First-principles data

PET-OMAD-S (machine-learned potential) run on hexagonal YPd₂In₃ (P6/mmm) finished: incompressibility = 99 GPa
DFT (LDA) run on orthorhombic Sc₄P₃S (Cmmm) finished: atomic volume = 17.4 Å3/atom
MACE-MPA-0 (machine-learned potential) run on tetragonal Ta₃Ti₃In₂ (I4mm) finished: E_f = -0.11 eV per atom
DFT-r2SCAN run on orthorhombic Ru₄Cu₃Ag₂ (Imm2), at a pressure of 6 GPa finished: atomic volume = 13.3 Å3/atom
spline MEAM (force field) run on cubic tantalum (Ta) (Fd-3m) finished: E − E(Cccm) = 145.4 meV/atom
DFT-r2SCAN run on orthorhombic VNi (Amm2) finished: atomic volume = 11.7 Å3/atom
DFT-PBEsol run on monoclinic Co₃Ag₇ (C2/m), in the Co₃Pt₇ lattice finished: total magnetic moment per atom = 0.46 μ_B/atom
HISS run on orthorhombic Fe₂Te (Cmcm), in the Ni₂Te lattice finished: largest local magnetic moment (spin contribution) = 3.152 Bohr magnetons